First-principles data

compound  system  method  remark  result
amorphous 1:3:2 indium-gallium-zinc oxide  Ga atom (bonded to 4 O at 1.84 to 1.89 Å), melt-quench model no. 1, without defects  r2SCAN meta-GGA  such values missed their lab check; a learned potential made the glass  gallium-71 quadrupolar coupling C_Q -11.0 MHz; asymmetry parameter of the nuclear quadrupole interaction 0.47
hydrogenated amorphous silicon carbide (SiC:H) with 42% H (modelled as Si40C44H60)  one H2 molecule, at one cell's lowest site, centred 2.74 Å from the nearest atom of the undisturbed glass, closest contact H to H 2.60 Å  rev-vdW-DF2 on r2SCAN+rVV10 geometries  not checked against measurements; the glass is a bond-switching model  binding energy of the dissolved species in the host (free gas as zero, negative if bound) -0.17 eV
decomposition of surface-bound RuO₄ to surface-bound RuO₃ and O on Ru(0001) with 7.9 coadsorbed H atoms per nm²  surface cell area 1.02 nm²  harmonic transition-state theory on RPBE//rev-vdW-DF2  an adsorbed state may be short-lived; it may split as it lands; no saddle, as the path falls straight to the products; may be too fast, as any rise to the separated fragments isn't counted  log10 k_fwd (s⁻¹) at 200 °C 13.0; log10 k_fwd (s⁻¹) at 300 °C 13.1; log10 k_fwd (s⁻¹) at 400 °C 13.1
methylated amorphous SiO2 (a model of SiOCH), with 2.8 Si-CH3 and 1.4 OH per nm²  H2 adsorbed on a full inhibitor layer of bis(dimethylamino)dimethylsilane (bound by SiMe2(NMe2)2 + H* → SiC4H12N* + C2H7N; 0.7 per nm²), 1.45 nm² cell, gas at 10 Pa  transition-state theory on rev-vdW-DF2//r2SCAN+rVV10  r2SCAN+rVV10 missed its lab check on layers' densities and losses; one patch of a glass that a learned potential made; the slab may have a lower form  lg θeq for molecular adsorption at 250 °C, with no reactions considered -7.6
amorphous Al₂O₃ bearing 7.2 OH groups per square nanometer  Cl atom (bonded to Si; Cl-Si 2.06 Å; one of 2 alike) of intact adsorbed SiCl4, adsorbate coverage of 0.90 per nm²  PBEsol ΔSCF on r2SCAN+rVV10 geometries  not checked against measurements; one small patch, and a learned potential made the glass; the surface is metastable, as it has a lower form; a bond of the surface opens  Cl 2p3/2 binding energy shift relative to Cl bonded to Si in gas-phase SiCl₄ -2.14 eV
gas-phase pre-insertion complex of NbI₅ and SiF₂ leading to Nb(SiF₂I)I₄  total electron spin 0  r2SCAN-D4//ωB97X-D3(BJ)  not checked against measurements  ΔH(298 K) relative to separated reactants -35.5 kJ mol⁻¹
TiF₄ + AlCl₂ → AlCl₂F + TiF₃ reaction with all species adsorbed on Al-terminated Al₃Ti(110)  -  optB88-vdW//rev-vdW-DF2  the same calculation in rev-vdW-DF2 missed its lab check  barrier height from the separately adsorbed reactants 0.58 eV
glassy InGaZnO₄  Zn atom (bonded to 4 O; 3.62 Å from the defect) at interstitial H (charge -1; as a hydroxyl; nearest metals Zn at 2.5 Å, Ga at 2.6 Å, Ga at 2.6 Å, Zn at 2.7 Å and In at 3.0 Å)  HSE06 on r2SCAN geometries  such values missed their lab check; a learned potential made the glass; it may ionize in a larger cell; metals trap two of the electrons, and in HSE06 such forms are almost never as stable as charge +1; includes a lasting rearrangement of the glass; the sign means little, as η is near 1  C_Q (e²qQ/h) of ⁶⁷Zn 21.9 MHz
the reaction SiClF2* → SiClF* + F* on Si-terminated tetragonal WSi2(112)  -  harmonic transition-state theory on rev-vdW-DF2  this method missed its lab check on barriers; the surface itself rearranges  log10 k_fwd (s⁻¹) at 200 °C 8.7; log10 k_fwd (s⁻¹) at 300 °C 9.3; log10 k_fwd (s⁻¹) at 400 °C 9.8; log10(k_rev/s⁻¹) at 300 °C, per site at unit coverages 8.0
gas-phase reaction Zr(N(CH3)2)4 + SiH(NH2)3 → ZrH(N(CH3)2)3 + Si(NH2)3(N(CH3)2)  second reactant: a molecular model of a hydride on nitride; surface modeled: silicon nitride  r2SCAN-D4//ωB97X-D3(BJ)  not checked against measurements  ΔHr(T = 298 K) 26.0 kJ mol⁻¹
clean Si(001)-2×1 at an in-plane strain of −1.5%  reaction SiH3CH3(g) → SiH2CH3* + H* (dissociative adsorption) at the two atoms of one dimer (bare Si and bare Si), 2.29 nm² surface cell  r2SCAN+rVV10  -  TS distance between the two Si atoms that become bonded 2.79 Å; R(H-Si) in the transition-state geometry, new bond 1.59 Å; transition-state interatomic distance of the Si–H bond broken in the reaction 1.76 Å; lower bound on the size of the imaginary frequency along the reaction coordinate at the TS 157 1/cm
(0001) surface of graphite  one impact of a neutral 5 eV Ar atom, 60° off-normal incidence, aimed along a line 1.79 Å from one top-layer C atom and 1.37 Å from another, substrate temperature 0 K  r2SCAN molecular dynamics  the total energy wasn't well conserved; the error in the total energy is over a tenth of the energy lost; one trajectory, not a mean  E_kin of the remaining atoms at the final time step (242 fs) 1.01 eV; increase in potential energy at the end of the 242 fs run 0.06 eV; energy dissipated by the damping representing the surrounding solid by the end of the 242 fs run 0.34 eV